Simulation summary

| Formula | Case | Functional | Remark | Energy relative to the polar phase [meV per 5-atom cell] |
|---|---|---|---|---|
| monolayer Ga2S3 in the α-In2Se3 structure | at +4% biaxial strain, in a form with both metals fourfold, on the polar form's lattice | r2SCAN | not checked against measurements | -13.82 |